Computed values

Q: What does r2SCAN give for a neutral Bi-on-S antisite in RhBiS2 in R-3m (28-atom cell) (remark: doubtful)?
A: The density of states within about 0.4 eV of the Fermi level is 0.337 states/eV per atom.

Task: estimate the r2SCAN result for Sr_Gd in Gd4Sb3 in #220 (substitution level 1/16).
Answer: density of states within about 0.4 eV of the Fermi level 0.389 states/eV per atom, spin polarisation near the Fermi level 59.43 %, net spin moment of the cell 116 μB and largest spin moment on one atom 7.065 μB

Task: estimate the r²SCAN+rVV10 result for I_S in HfSnS2Te2 in #164 (substitution level 1/8).
Answer: density of states within about 0.4 eV of the Fermi level 0.279 states/eV per atom

Q: What does MS0 give for IrCoCu2Al6 in P3m1?
A: The density of states within about 0.4 eV of the Fermi level is 0.279 states/eV per atom.

Task: estimate the LDA result for Sc6Ru5Fe in #71.
Answer: density of states within about 0.4 eV of the Fermi level 0.949 states/eV per atom, spin polarisation near the Fermi level -30.27 % and largest spin moment on one atom 1.750 μB

Task: estimate the SOGGA result for Sr2Cu2Zn in C2/m.
Answer: density of states within about 0.4 eV of the Fermi level 0.541 states/eV per atom

Task: estimate the HSE06 result for neutral V_P in La3P2 in #166 (35-site supercell).
Answer: density of states within about 0.4 eV of the Fermi level 0.772 states/eV per atom

Task: estimate the PBEsol result for neutral V_La (site 2 of 2) in La3Rh9B2Ge in #164 (30-site supercell).
Answer: density of states within about 0.4 eV of the Fermi level 0.732 states/eV per atom

Task: estimate the PBEsol result for a neutral Ti-on-Zn antisite in TiNbZn4 in F-43m (24-atom cell).
Answer: density of states within about 0.4 eV of the Fermi level 0.934 states/eV per atom

Q: What does optB88-vdW give for Sn_Pd in PdSe2 in #205 (substitution level 1/8)?
A: The density of states within about 0.4 eV of the Fermi level is 0.575 states/eV per atom.

Task: estimate the PBEsol result for neutral H_i in BaLa2Pt in #166 (28-site supercell).
Answer: density of states within about 0.4 eV of the Fermi level 1.311 states/eV per atom

Task: estimate the MS1 result for UNi4Zn in #216.
Answer: density of states within about 0.4 eV of the Fermi level 1.395 states/eV per atom

Q: What does r2SCAN give for Ta8PdPt in #2?
A: The density of states within about 0.4 eV of the Fermi level is 0.772 states/eV per atom, the shear modulus (Hill average) is 71.83 GPa, the Young's modulus (Hill average) is 194.1 GPa, the energy of mixing from Ta4Pt and Ta4Pd in the I4/m structure is -2.026 meV/atom, the Poisson's ratio (Hill average) is 0.351 and the longitudinal speed of sound in a polycrystal is 4.328 km/s.

Q: What does optB88-vdW give for Pd3S4 in #227?
A: The density of states within about 0.4 eV of the Fermi level is 0.457 states/eV per atom.

Task: estimate the MS0 result for neutral N_i in MgPd2Zn in #139 (32-site supercell).
Answer: density of states within about 0.4 eV of the Fermi level 0.233 states/eV per atom

Task: estimate the PBEsol result for a neutral Mo-on-Pd antisite (site 2 of 2) in MoPd3 in I4/mmm (36-atom cell).
Answer: density of states within about 0.4 eV of the Fermi level 0.833 states/eV per atom